Calculated properties

We ran DFT-r2SCAN on Ti3W4C7(10-14) (R-3m) and found that its work function φ is 4.09 eV.
When CoCu6Ga3(105) (P4/mmm) is calculated with DFT-r2SCAN, the work function φ is 4.74 eV.
We ran DFT-PBEsol on TiTaRe2(11-26) (R-3m) and found that its work function φ is 4.07 eV.
We ran DFT-r2SCAN on the (111) surface of NiRuAl2 (P4/mmm) (no spin) and found that its work function φ is 4.81 eV.
When Y3Al5Si(10-10) (P-62m) is calculated with DFT-PBEsol, the work function φ is 4.28 eV.
We ran DFT-r2SCAN on half-Heusler MnAuSn(100) and found that its work function φ is 4.43 eV.
We ran DFT-r2SCAN on WRe2C2(10-11) (P63/mmc) and found that its work function φ is 5.04 eV.
When KAu5(11-21) (P6/mmm) is calculated with DFT-r2SCAN, the work function φ is 4.15 eV.